First-principles data

Crystal, Space group, System, Functional, Remark, Result
1T-silicon ditelluride, P3̄m1, -, optB88-vdW, -, frequency of the lowest Γ-point optical mode (negative values denote imaginary frequencies) 86.13 1/cm
Al2 As4 In3 P1, R3m, -, r²SCAN, -, frequency of the lowest Γ-point optical mode (negative values denote imaginary frequencies) 36.06 1/cm; mean κ_lat (T = 300 K) 20.75 W/m-K; κ_lat ⊥ c at 300 K 24.23 W/m-K; average lattice thermal conductivity of the isotopically pure crystal at 300 K 20.78 W/m-K
Co1 Cu2 In1 Se4, I4̄2m, -, PET-OMat-S (machine-learned potential), -, frequency of the lowest Γ-point optical mode (negative values denote imaginary frequencies) 66.63 1/cm
Au10 Co1 Ni1, I4/mmm, -, PBEsol, not the ground state, frequency of the lowest Γ-point optical mode (negative values denote imaginary frequencies) 42.35 1/cm
ordered HgS₀.₈Te₀.₂, I4̄m2, -, SevenNet-0 (machine-learned potential), -, frequency of the lowest Γ-point optical mode (negative values denote imaginary frequencies) 10.42 1/cm
B4 C1 O4, I4̄, P = 10 GPa, PBEsol, -, frequency of the lowest Γ-point optical mode (negative values denote imaginary frequencies) 490.2 1/cm; mean κ_lat (T = 300 K) 209.9 W/m-K; κ_lat ⊥ c at 300 K 209.8 W/m-K; lattice contribution to the c-axis thermal conductivity at 300 K 210.2 W/m-K; average lattice thermal conductivity of the isotopically pure crystal at 300 K 228.6 W/m-K
As5 Ga6 Sb1, P3m1, -, r²SCAN, -, frequency of the lowest Γ-point optical mode (negative values denote imaginary frequencies) 35.81 1/cm; mean κ_lat (T = 300 K) 24.06 W/m-K; κ_lat ⊥ c at 300 K 28.08 W/m-K; average lattice thermal conductivity of the isotopically pure crystal at 300 K 24.58 W/m-K
Mn1 Nb1 Ta1, Imma, in the unit cell of TaVMn, r²SCAN, -, frequency of the lowest Γ-point optical mode (negative values denote imaginary frequencies) 105.2 1/cm
H6 Ru1 Sr2, Fm3̄m, +1% (001) biaxial strain, r2SCAN+D3(BJ)-ATM, -, frequency of the lowest Γ-point optical mode (negative values denote imaginary frequencies) 134.1 1/cm; one-third of the trace of the high-frequency dielectric tensor 4.002; static refractive index n(0) averaged over directions 2.000; Δn (n_e − n_o) -0.004
strontium disulfide (SrS₂), I4/mcm, P = 1.5 GPa, r²SCAN, -, frequency of the lowest Γ-point optical mode (negative values denote imaginary frequencies) 84.93 1/cm; mean κ_lat (T = 300 K) 5.740 W/m-K; κ_lat ⊥ c at 300 K 5.851 W/m-K; lattice contribution to the c-axis thermal conductivity at 300 K 5.519 W/m-K; average lattice thermal conductivity of the isotopically pure crystal at 300 K 5.783 W/m-K
LaRu2GeSi, I4mm, -, PBEsol, -, frequency of the lowest Γ-point optical mode (negative values denote imaginary frequencies) 117.2 1/cm; e-ph resistivity at 300 K (I ∥ ab) 26.35 μΩ·cm; phonon-limited resistivity along the c axis at 300 K 9.292 μΩ·cm; EPC constant λ 0.246; electron mean free path (EMFP) at 300 K 9.947 nm
Ag1 Pd1 Y2, P4/mmm, +2% (110) biaxial strain, PBEsol, -, frequency of the lowest Γ-point optical mode (negative values denote imaginary frequencies) 71.99 1/cm
O6 Sb2 Sn1 Sr1, R3, +1.5% [0001] uniaxial strain, r²SCAN, doubtful, frequency of the lowest Γ-point optical mode (negative values denote imaginary frequencies) 44.97 1/cm; one-third of the trace of the high-frequency dielectric tensor 3.518; static refractive index n(0) averaged over directions 1.876; Δn (n_e − n_o) -0.040
Al1 K1 S2, I4̄2d, -, PBEsol, -, frequency of the lowest Γ-point optical mode (negative values denote imaginary frequencies) 70.29 1/cm; one-third of the trace of the high-frequency dielectric tensor 4.091; static refractive index n(0) averaged over directions 2.023; Δn (n_e − n_o) -0.057
BaCaF4, I41/amd, -, PBEsol, -, frequency of the lowest Γ-point optical mode (negative values denote imaginary frequencies) 50.72 1/cm; one-third of the trace of the high-frequency dielectric tensor 2.400; static refractive index n(0) averaged over directions 1.549; Δn (n_e − n_o) -0.008
Cd2 Mg1 S3, Immm, -, PBEsol, -, frequency of the lowest Γ-point optical mode (negative values denote imaginary frequencies) 77.58 1/cm; mean κ_lat (T = 300 K) 3.041 W/m-K; average lattice thermal conductivity of the isotopically pure crystal at 300 K 3.053 W/m-K